Ba2SrWO6 (Fm-3m) was studied in HSEsol, where its theoretical smallest direct gap equals 4.311 eV.
Within HSE, strontium lead nitride (SrPbN$_{2}$) (I$\bar{4}$2d) is found to have a theoretical smallest direct gap of 1.219 eV and a hole mass (harmonic mean over directions) of 0.814 m_e.